Computed values

crystal  space group  system  functional  result  expt.
triclinic Se12SnTh4Y2  P-1, no. 2  -  r²SCAN+rVV10  G-modulus 35 GPa; modulus of elasticity 90 GPa  -
tetragonal Bi2O4Pt  P4/ncc, no. 130  (110) surface  r2SCAN  WF 2.24 eV  -
GdAg7ZnSn3Te4Se8  P1  -  r2SCAN  G-modulus 11 GPa; modulus of elasticity 31 GPa  -
Ag4SnGe3P4H12I8Br4  P1  -  HSE06 with spin-orbit coupling where it matters, averaged at 300 K, over all directions  average hole effective mass (HSE06) 0.83 m_e  -
K2(NO2)(NO3)  P1  gap: G0W0  the Bethe-Salpeter equation (on r²SCAN's bands)  S_1 exciton binding energy (BSE) 4.532 eV; first bright exciton energy above S_1 3097 meV; splitting between the lowest singlet and the first non-dark singlet 0.000 meV; total oscillator strength per unit volume of the lowest-energy bright exciton 0.22 per nm³; first bright exciton's oscillator strength in its most strongly absorbed polarisation 0.6 per nm³; energy of the lowest singlet exciton relative to the lowest triplet 1079.1 meV  -
NaLa12Sn2VO24  R3  -  r2SCAN  mean atomic volume 16.7 Å³/atom  -
FeIrO4  Cmmm  -  r2SCAN  mean atomic volume 10.5 Å³/atom  -
trigonal AuPdTl3  P3m1, no. 156  -  r²SCAN+rVV10  mean atomic volume 23.2 Å³/atom  -
hexagonal CaO  P6_3/mmc, no. 194  -  r2SCAN  bulk modulus 115 GPa  CaO (cubic, Fm-3m): bulk modulus = 114.7 GPa
tetragonal Al2MgS4  P4_122, no. 91  -  r²SCAN+rVV10  mass per unit volume 2.66 g cm⁻³; E_compound − E_competing phases 27 meV atom⁻¹; cohesive energy E_c 4.47 eV per atom  -
monoclinic Nb3S3Se  Cm, no. 8  -  r²SCAN+rVV10  formation energy -1.18 eV per atom  -
hexagonal B4Mo  P6_3/mmc, no. 194  -  r2SCAN  G-modulus 225 GPa; modulus of elasticity 537 GPa  -
cubic Al2CFe6  Fm-3m, no. 225  (111) surface  r2SCAN  WF 4.68 eV  -
tetragonal HfSiZr2  P4_2/n, no. 86  -  r2SCAN  formation energy -0.59 eV per atom  -
YSc4O6  Cmcm  (130) surface  r2SCAN  surface formation energy 1.23 J/m^2  -
cubic LiO4Rh2  Fd-3m, no. 227  -  r2SCAN  net magnetization 0.14 μB/atom  -
orthorhombic MgP2Si  Pna2_1, no. 33  -  r2SCAN  mass per unit volume 2.27 g cm⁻³; E_compound − E_competing phases -74 meV atom⁻¹; cohesive energy E_c 3.82 eV per atom  MgP2Si (chalcopyrite, I-42d): density = 2.3 g/cm³ (298 K, X-ray)
Pd4Bi  R-3m  (0001) surface  the study of adsorption in HSE06+D4 (starting from r²SCAN's structures)  adsorption energy ΔE_H calculated with HSE06+D4 -0.82 eV; adsorption energy ΔE_S calculated with HSE06+D4 -0.85 eV; hydrogen adsorption energy minus sulfur adsorption energy using HSE06 with the D4 dispersion correction 0.03 eV  -
tetragonal RhSe2Ta6  I4/mmm, no. 139  -  rev-vdW-DF2  mean atomic volume 18.2 Å³/atom  -
CaNi3O6  R-3  -  r²SCAN+U  maximum local magnetic moment 1.67 μB; μ_0M_s 0.00 T; energy of the lowest non-ferromagnetic order relative to the ferromagnetic state -4 meV per magnetic atom  -
orthorhombic C  Immm, no. 71  (101) surface  r²SCAN+rVV10  surface formation energy 0.09 J/m^2  C (graphite, P63/mmc): mean surface energy = 0.11 J/m² (powder)
V3B8  P6/mmm  (0001) surface  PBEsol  surface formation energy 1.75 J/m^2  -
rhombohedral Hf3MoO24P6W  R3, no. 146  -  r²SCAN+U  mean atomic volume 13.9 Å³/atom  -
Bi2MgTiO6  R3  -  HSE06  calculated direct gap E_g^dir 4.07 eV; bandgap calculated with spin–orbit coupling (SOC) 3.66 eV  -